Task: estimate the r2SCAN meta-GGA result for tetragonal NiZnGe (space group I4/mmm, #139).
Answer: bulk elastic modulus 121 GPa

Task: estimate the r²SCAN+rVV10 result for orthorhombic La5NiTe2 (space group Pbam, #55).
Answer: bulk elastic modulus 50 GPa